DFT results

* cubic manganese aluminum (space group Pm3̄m, no. 221): PBEsol+DMFT maximum long-time d-shell magnetic moment in the paramagnetic phase 2.516 Bohr magnetons, largest instantaneous d-electron local moment 2.934 Bohr magnetons
* orthorhombic Pd₃Cu₃Ga₂ (space group Pmmm, no. 47): r²SCAN+SOC electronic density of states near the Fermi level (within about 0.2 eV) 0.267 states/eV per atom
* Ti2Ru7 (space group Fmmm): HSE06 hybrid DFT (remark: doubtful: it includes the strain energy of another functional's geometry) E_form -0.03 eV atom⁻¹
* tetragonal Na₂CuCl₃ (space group I4/mmm, no. 139): TASK effective mass of electrons 0.50 m_e
* rhombohedral ZrTiSnS₆ (space group R3, no. 146): r²SCAN+D3(BJ) E_form -1.27 eV atom⁻¹
* monoclinic YAl₂BN₄ (space group P2/m, no. 10): r2SCAN meta-GGA reciprocal of the direction-averaged inverse hole effective mass 0.460 m_e
* tetragonal K₂LiAg₃V₂O₈ (space group P4̄, no. 81), biaxially strained by +2% in the (001) plane: mBJ computed direct gap Eg,dir 2.232 eV
* cubic GeHfO₃ (space group Pm3̄m, no. 221), at 3 GPa: BLYP effective mass of electrons 0.29 m_e
* CuInO2 (space group C2), on the lattice of CuGaO2: WC electronic density of states near the Fermi level (within about 0.2 eV) 0.168 states/eV per atom
* hexagonal CsGdO₂ (space group P6₃/mmc, no. 194), biaxially strained by +1.5% in the (0001) plane: MACE-MPA-0+D3(BJ) (machine-learned potential) V/N 19.3 Å³ per atom
* tetragonal Au₂InO₄ (space group I4₁/a, no. 88), cell parameters taken from Cu₂InO₄: r2SCAN meta-GGA (remark: doubtful: the average over energy may be far from the value at the Fermi level itself, and can even change the other way) electronic density of states near the Fermi level (within about 0.4 eV) 0.408 states/eV per atom
* UNI, sheet: PBEsol+SOC electron affinity χ 3.88 eV